Calculated properties

the Σ3 (22-1)/(001)[1-10] asymmetric tilt grain boundary in rock-salt TiC
functional: DFT (PBEsol)
remark: not checked against measurements
σ<sub>GB</sub> (grain boundary energy): 2.207 J m-2

amorphous indium gallium zinc oxide with an atomic ratio of In:Ga:Zn = 1:1:2, O atom (neighbours Ga at 1.87 Å (which has 4 O), Zn at 2.01 Å (4 O), Ga at 2.15 Å (5 O), In at 2.22 Å (5 O)), melt-quench model no. 3, without defects, 1 eV smearing, energy calibration from the experimental ZnO peak position
functional: LAK with a full core hole on r2SCAN geometries
remark: such values missed their lab check; a learned potential made the glass
onset energy of the oxygen K-edge NEXAFS spectrum at the 0.25 Mb level: 532.34 eV
centre of gravity of the oxygen K-edge X-ray absorption spectrum over 528–548 eV: 538.61 eV
position of the 1st of 3 absorption peaks at the O K edge: 534.3 eV
position of the 2nd of 3 oxygen K-edge absorption peaks: 536.2 eV
energy of the 3rd of 3 peaks in the O K-edge XAS spectrum: 538.1 eV

electron-attachment-induced CH<sub>3</sub> loss from gas-phase CF<sub>3</sub>OCH<sub>3</sub> giving CF<sub>3</sub>O⁻, parent molecule: methyl trifluoromethyl ether
functional: PBE0-D3(BJ)//ωB97X-D3(BJ)
remark: not checked against measurements
thermochemical threshold at 0 K: -0.35 eV

gas-phase formation of SiCl₂(CH₃)₂ and Al(CH₃)Cl₂ from SiCl(CH₃)₃ and AlCl₃ via ligand exchange
functional: transition-state theory with Eckart tunneling on PW6B95-D3(BJ)//ωB97X-D3(BJ)
remark: not checked against measurements
base-10 logarithm of the limiting high-pressure rate constant k<sub>∞</sub> in cm³ molecule⁻¹ s⁻¹ at 100 °C: -31.9
base-10 logarithm of the limiting high-pressure rate constant k<sub>∞</sub> in cm³ molecule⁻¹ s⁻¹ at 200 °C: -28.3
base-10 logarithm of the limiting high-pressure rate constant k<sub>∞</sub> in cm³ molecule⁻¹ s⁻¹ at 300 °C: -26.0
base-10 logarithm of the limiting high-pressure rate constant k<sub>∞</sub> in cm³ molecule⁻¹ s⁻¹ at 400 °C: -24.4

CH<sub>2</sub>C(O)CHCHCH + O → CH<sub>2</sub>C(O)CHCCH + OH reaction with all species adsorbed on Mo(110)
functional: r2SCAN+rVV10//rev-vdW-DF2
remark: the same calculation in rev-vdW-DF2 missed its lab check
E<sub>a</sub> relative to separately adsorbed reactants: 1.68 eV

surface reaction CH<sub>3</sub>CH<sub>2</sub>CH<sub>3</sub>_ads → CH<sub>3</sub>CH<sub>2</sub>CH<sub>2</sub>_ads + H_ads on single-crystal Rh(211)
functional: RPBE//rev-vdW-DF2
transition-state energy relative to the gas-phase reactant: 0.81 eV

SiO<sub>2</sub> glass, reaction Si-O + HBr → Si-Br + H-O of one molecule with one Si-O bond, one bond selected for low E<sub>product</sub>, r = 1.62 Å, θ(Si–O–Si) = 143°, nearest neighbors of attacked Si: 4 O, of leaving O: 2 Si
functional: r2SCAN+rVV10
remark: a learned potential made the glass
zero-point contribution to the precursor-state energy (referenced to the gas-phase molecule and pristine glass): 0.04 eV
zero-point energy correction to the transition-state energy relative to the free gas and the empty glass: 0.09 eV
zero-point vibrational energy correction to the reaction energy (isolated molecule and bare glass as reactants): 0.14 eV

reaction MoCp2* + H* → Mo(Cp)* + CpH* on Si-terminated tetragonal MoSi2(112)
functional: optB88-vdW//rev-vdW-DF2
remark: this method puts whole depositions too far uphill
energy of reaction with all species adsorbed separately: -2.06 eV

gas-phase dissociative ionization e⁻ + AlMe(NH2)2 → AlMe(NH2)⁺ + NH2 + 2 e⁻
functional: CCSD(T)//ωB97X-D3(BJ)
remark: not checked against measurements
thermochemical threshold at 0 K: 11.05 eV

(0001) face of ruthenium with 25% of its hcp hollows filled by oxygen in a 2×2 superstructure, O atom (bonded to C, and to Ru of the surface) of intact adsorbed acetone, surface coverage 0.99 nm⁻²
functional: PBEsol ΔSCF on r2SCAN+rVV10 geometries
remark: not checked against measurements
core-level O 1s binding-energy shift (relative to O bonded to C in gaseous acetone, after adding the adsorbate-free surface's work function): -0.59 eV

α-Al2O3 (space group R-3c), N on O's site next to interstitial H, charge +1, C1 symmetry
functional: HSE06 at r2SCAN's lattice
d(H···O) from the defect H to the closest acceptor it faces: 1.841 angstrom
bond length r(N–H) in the defect centre: 1.028 angstrom

HCl adsorbed on fluorinated monoclinic ZrO2(-111), with 18.0 F per nm², coverage 0.75 per nm², intact
functional: HSE06-D3//r2SCAN+rVV10
remark: not checked against measurements; the surface is metastable, as it has a lower form; a bond of the surface opens
adsorption energy (negative if bound): -0.45 eV